With HSE06 on r²SCAN geometries, we obtain for the recoil ejection of Si from the surface of pristine Si0.5Ge0.5(100) in the p(2×2) asymmetric-dimer configuration (kick along the outward normal to the Si atom, which has 3 Si-Ge and 1 Si-Si bonds to the surface and lies 1.55 Å below the highest atom, 1.22 nm² cell at 0 K) (remark: not checked against measurements) a frozen-geometry removal energy E_rem of neutral Si of 7.60 eV.

Calculations on the reaction Al(N(CH3)2)Cl* → AlCl* + N(CH3)2* on Al/Cu-terminated η2-CuAl(001) (axes b < c < a) with optB88-vdW//rev-vdW-DF2 (remark: the same calculation in rev-vdW-DF2 missed its lab check) yield a forward activation barrier from the adsorbed reactant of 1.22 eV.

Calculations on a C atom (bonded to 3 H and N; one of 6 alike) of intact adsorbed ZrCp(NMe2)3 on TaN(100) (cubic, clean, distorted) (areal coverage of 0.65 per square nanometer) with RPBE ΔSCF on r²SCAN+rVV10 geometries (remark: not checked against measurements; the thin slab distorts; the surface is metastable, as it has a lower form; the slab is probably too thin, so it may be 0.4 eV off) yield a C 1s XPS chemical shift vs. C bonded to 3 H and N in gas-phase CpZr[N(CH3)2]3 (adsorbate-free surface work function added) of -1.53 eV.

Calculations on Al on Sn's site next to Ga on Sn's site in rutile SnO2 (P42/mnm) (charge -1, spin 1/2, about Cs symmetry, nucleus: Sn with 6 O at 2.06 to 2.10 Å, 3.69 Å from the atom with the most spin) with r²SCAN on HSE06 geometries (remark: the isotropic part lacks core polarization) yield an isotropic ¹¹⁹Sn hyperfine coupling constant A_iso of 26.3 MHz and an anisotropic ¹¹⁹Sn hyperfine coupling constant b (A∥ = a + 2b) of -0.40 MHz.

Calculations on an O atom (bonded to 2 In and 1 Ga; 3.89 Å from the defect) at an O vacancy holding one H (charge -1; as H on metal; the missing O was bonded to 1 In, 2 Ga and 1 Zn; nearest metals Zn at 2.1 Å, In at 2.2 Å, Ga at 2.2 Å, Ga at 2.8 Å and Zn at 3.1 Å) in non-crystalline In–Ga–Zn oxide with [In]:[Ga]:[Zn] = 1:4:1 with HSE06 on r²SCAN geometries (remark: such values missed their lab check; a learned potential made the glass; it may ionize in a larger cell; metals trap two of the electrons, and in HSE06 such forms are almost never as stable as charge +1) yield a ¹⁷O quadrupole coupling constant (C_Q) of 5.13 MHz.

With DD-PBE0 on HSE06 geometries, we obtain for Nb on Zr's site next to interstitial O in monoclinic ZrO2 (P21/c) (charge -2, spin 1/2, about C1 symmetry, nucleus: Zr with 8 O at 2.08 to 2.52 Å, 3.39 Å from the atom with the most spin) (remark: not checked against measurements) a quadrupolar coupling constant of ⁹¹Zr of 36.5 MHz.

Calculations on the reaction N2H4(g) + CH3* → N2H3* + CH4(g) (exchange with a surface group; the molecule's H atom bonds to the surface group's C atom, and the rest of the molecule stays on the surface) at a surface In atom on otherwise H-terminated InN(0001) (three out of four top-layer atoms carry H, as does an In next to the site, 1.30 nm² simulation cell) with r²SCAN+rVV10 yield a ZPE correction to the activation barrier, relative to the adsorbed state of -0.17 eV, a zero-point energy correction to the transition-state energy relative to the separated reactants of -0.08 eV and a zero-point correction to E_ads before reaction of 0.09 eV.

With r²SCAN, we obtain for Pd interstitial in a-Si3N4 (charge state 0, averaged over the lowest-energy site in each cell) (remark: not checked against measurements; a learned potential made the glass; the guest binds to a flaw of the glass in some cells; the glass settled further in some cells) a solution energy relative to bulk Pd of 1.12 eV and a solution energy relative to a free Pd atom of -2.97 eV.